First-principles data

r2SCAN on r2SCAN+rVV10 geometries run on F-terminated amorphous Al2O3 (7.2 F nm⁻²), surface Al atom (bonded to F and 4 O, and to O of the adsorbate; 1.7 Å below the adsorbate-free surface's top heavy atom) beside intact adsorbed iPrOH, adsorbed at a surface density of 0.90 × 10¹⁴ per cm² (remark: one small patch, and a learned potential made the glass; the surface is metastable, as it has a lower form) finished: ground-state Bader charge of Al = 2.53 e, atoms-in-molecules (AIM) charge on Al with the core vacancy present and its charge counted = 2.99 e
r2SCAN on r2SCAN+rVV10 geometries run on clean (110)-oriented RuAl surface, surface Al atom (bonded to 6 Ru and 3 Al, and to F of the adsorbate; level with the adsorbate-free surface's top heavy atom) beside reacted MoF6 (split into F5Mo (on Al and Ru) and F (on Al and Ru)), adsorbed at a surface density of 1.00 × 10¹⁴ per cm² (remark: other products may be lower) finished: ground-state Bader charge of Al = 2.02 e, atoms-in-molecules (AIM) charge on Al with the core vacancy present and its charge counted = 0.86 e
r2SCAN+rVV10 run on one Al atom on a substrate-free 1H-MoSe2 single layer with an isolated Se vacancy in the upper atomic plane of Se, adsorption site on approach from below finished: atoms-in-molecules (AIM) charge on Al = 0.93 e, m_Hirshfeld(Al) = 0.00 μB, spin moment of the whole cell (N↑ − N↓) = 1 μB, shortest Al–Se interatomic distance = 2.65 Å
rev-vdW-DF2 run on one Al atom on free-standing monolayer 1H-TaS2 with two S vacancies, one in each face and as close as they can be, where it lands finished: atoms-in-molecules (AIM) charge on Al = 1.08 e, m_Hirshfeld(Al) = 0.00 μB, spin moment of the whole cell (N↑ − N↓) = 0 μB, shortest Al–S interatomic distance = 2.31 Å, shortest Al–Ta interatomic distance = 2.69 Å
r²SCAN run on Al substituted at the Ta position in non-crystalline Ru37Ta37N26, site average (remark: a learned potential made the glass) finished: atoms-in-molecules (AIM) charge on Al = 2.21 e, atomic volume of Al from Bader analysis = 5.1 Å3, magnetic moment of Al = 0.0 μB, minimum interatomic distance to Al = 1.96 Å
r²SCAN run on cobalt disilicide (CoSi2) in No. 225, aluminum diffusion via vacancies, on the Si sublattice, in a pair with one Si vacancy (remark: a structure wasn't relaxed in its final electronic state) finished: Bader charge on Al in the most stable configuration = 2.20 e, magnetic moment of the aluminum atom in the minimum-energy configuration = 0.0 μB, defect relaxation volume in the ground state = -2.7 Å3, minimum Al-Co distance in the ground state = 2.38 Å, minimum Al-Si distance in the ground state = 2.61 Å
r²SCAN run on niobium carbide (NbC) in No. 225, aluminum atom occupying a niobium lattice site finished: partial charge on aluminum from Bader analysis = 2.48 e, local magnetic moment on Al = 0.0 μB, V_rel = -3.0 Å3, d_min(Al-C) = 2.18 Å
r2SCAN on r2SCAN+rVV10 geometries run on (101) surface of α-cristobalite SiO2 with a single-silanol density of 4.9 nm⁻², Al atom (bonded to H and 2 C, and to O of the surface) of intact adsorbed AlHMe2, adsorbed at a surface density of 0.61 × 10¹⁴ per cm² finished: ground-state Bader charge of Al = 2.29 e, atoms-in-molecules (AIM) charge on Al with the core vacancy present and its charge counted = 2.36 e, gain in QTAIM electron population of the adsorbate due to the core hole (exaggerates the charge transfer) = 0.16
r²SCAN run on rutile tin dioxide, complex formed by an aluminum atom occupying a tin lattice site and an oxygen-site vacancy, charge +1, atom: Al with 5 O at 1.77 to 1.92 Å, part of the defect finished: ground-state Bader charge of Al = 2.50 e
r²SCAN run on zirconium nitride (ZrN) in No. 225, aluminum diffusion via vacancies, on the N sublattice, in a pair with one N vacancy finished: Bader charge on Al in the most stable configuration = -0.73 e, magnetic moment of the aluminum atom in the minimum-energy configuration = 0.0 μB, defect relaxation volume in the ground state = 14.7 Å3, minimum Al-Zr distance in the ground state = 2.43 Å
r2SCAN on r2SCAN+rVV10 geometries run on clean (110)-oriented NiAl surface, surface Al atom (bonded to 6 Ni and 4 Al, and to O of the adsorbate; 0.1 Å above the adsorbate-free surface's top heavy atom; one of 2 alike) beside intact adsorbed O3, adsorbed at a surface density of 1.08 × 10¹⁴ per cm² (remark: at best metastable, as a reacted form is lower) finished: ground-state Bader charge of Al = 1.79 e, atoms-in-molecules (AIM) charge on Al with the core vacancy present and its charge counted = 0.53 e
r²SCAN run on MoSi2 in I4/mmm, Al on Si's site finished: partial charge on aluminum from Bader analysis = 1.96 e, local magnetic moment on Al = 0.0 μB, V_rel = 2.2 Å3, d_min(Al-Si) = 2.58 Å, d_min(Al-Mo) = 2.64 Å
r²SCAN run on hafnium nitride (HfN) in No. 225, aluminum diffusion via vacancies, on the N sublattice, in a pair with one N vacancy finished: Bader charge on Al in the most stable configuration = -0.61 e, magnetic moment of the aluminum atom in the minimum-energy configuration = 0.0 μB, defect relaxation volume in the ground state = 14.0 Å3, minimum Al-Hf distance in the ground state = 2.40 Å
r2SCAN on r2SCAN+rVV10 geometries run on clean m-HfO2(001), Al atom (in C2H6Al; bonded to 2 C, and to 2 O of the surface) of reacted AlMe3 (split into C2H6Al (on Hf and O) and CH3 (on Hf)), adsorbed at a surface density of 0.95 × 10¹⁴ per cm² (remark: the surface is metastable, as it has a lower form; other products may be lower) finished: ground-state Bader charge of Al = 2.38 e, atoms-in-molecules (AIM) charge on Al with the core vacancy present and its charge counted = 2.59 e, gain in QTAIM electron population of the adsorbate due to the core hole (exaggerates the charge transfer) = 0.32
r²SCAN run on densified glassy SiO2 with a single Al interstitial, net charge 0, mean of the cells (remark: the glass is a bond-switching model) finished: Bader atomic charge of Al at the TS of the hop = 0.45 e, net spin moment at the migration saddle point = 1 μB, d_min(Al–X), X = any atom, migration saddle point = 2.26 Å, E_strain of the glass (transition state of migration) = 0.89 eV
r²SCAN run on amorphous HfO2 between Ti3AlC(001) electrodes, Al atom (bonded to 1 O at 1.83 Å and 6 Ti at 2.71 to 3.16 Å; in the electrode's outer plane) in a stack (remark: one small model of the interface; the stack's own moments are left out) finished: ground-state Bader charge of Al = -0.33 e
r2SCAN on r2SCAN+rVV10 geometries run on (10-10) surface of AlN with one NH2 group bound to each outermost aluminum atom and one hydrogen atom to each outermost nitrogen atom, Al atom (in C2H5Al; bonded to C, and to 3 N of the surface) of the adsorbed product of the step N-H* + N-AlEt2* → (N)2AlEt* + C2H6 (earlier: AlEt3 monomer binds at N-H and loses Et as C2H6), adsorbed at a surface density of 1.08 × 10¹⁴ per cm² (remark: the product may have lower forms) finished: ground-state Bader charge of Al = 2.35 e, atoms-in-molecules (AIM) charge on Al with the core vacancy present and its charge counted = 2.51 e, gain in QTAIM electron population of the adsorbate due to the core hole (exaggerates the charge transfer) = 0.54
r2SCAN (VASP) run on silicon (Si) in No. 194, substitutional Al on the Si site at the I3 (T2) (0001) stacking fault, charge state -1 finished: Bader charge on Al at the site closest to the fault plane = 1.9 e, d_min(Al–Si) at the site closest to the fault plane = 2.406 Å, off-site shift Δr(Al) at the site closest to the fault = 0.01 Å, QTAIM charge of Al at a site remote from the fault = 1.9 e, shortest nearest-neighbour distance d(Al–Si) at a site remote from the fault = 2.411 Å, distance of the Al atom from its ideal site in the bulk-like region far from the fault = 0.00 Å
r²SCAN run on Al substituted at the Ir position in non-crystalline Ir45Ta55, site average (remark: a learned potential made the glass) finished: atoms-in-molecules (AIM) charge on Al = 1.65 e, atomic volume of Al from Bader analysis = 7.2 Å3, magnetic moment of Al = 0.0 μB, minimum interatomic distance to Al = 2.50 Å
r²SCAN run on ruthenium (Ru) in No. 194, aluminum diffusion via vacancies, on the Ru sublattice, in a pair with one Ru vacancy finished: Bader charge on Al in the most stable configuration = 1.98 e, magnetic moment of the aluminum atom in the minimum-energy configuration = 0.0 μB, defect relaxation volume in the ground state = -3.4 Å3, minimum Al-Ru distance in the ground state = 2.63 Å
r2SCAN (VASP) run on silicon carbide (SiC) in No. 186, Al_Si at the (4,1) SF on (0001), 4H, Zhdanov sequence towards the Si face, q = -1 finished: Bader charge on Al at the site closest to the fault plane = 2.3 e, d_min(Al–C) at the site closest to the fault plane = 1.969 Å, off-site shift Δr(Al) at the site closest to the fault = 0.00 Å, QTAIM charge of Al at a site remote from the fault = 2.3 e, shortest nearest-neighbour distance d(Al–C) at a site remote from the fault = 1.971 Å, distance of the Al atom from its ideal site in the bulk-like region far from the fault = 0.00 Å
r²SCAN run on beta-Si3N4 in P63/m, Al on Si's site next to C on N's site, charge 0, on the N site with 3 Si at 1.73 Å, atom: Al with 3 N at 1.82 Å and 1 C at 1.98 Å, part of the defect finished: ground-state Bader charge of Al = 2.40 e
r2SCAN on r2SCAN+rVV10 geometries run on clean (111) surface of aluminum, surface Al atom (bonded to 6 Al, and to N of the adsorbate; 0.6 Å above the adsorbate-free surface's top heavy atom) beside the adsorbed product of the step Hf(NMe2)4 → Hf(NMe2)3* + NMe2*, adsorbed at a surface density of 0.91 × 10¹⁴ per cm² (remark: the product may have lower forms) finished: ground-state Bader charge of Al = 0.99 e, atoms-in-molecules (AIM) charge on Al with the core vacancy present and its charge counted = -0.12 e
r2SCAN on r2SCAN+rVV10 geometries run on clean (110) surface of molybdenum, Al atom (bonded to 3 C, and to 3 Mo of the surface) of intact adsorbed AlMe3, adsorbed at a surface density of 0.89 × 10¹⁴ per cm² (remark: at best metastable, as a reacted form is lower) finished: ground-state Bader charge of Al = 2.13 e, atoms-in-molecules (AIM) charge on Al with the core vacancy present and its charge counted = 1.50 e, gain in QTAIM electron population of the adsorbate due to the core hole (exaggerates the charge transfer) = 1.24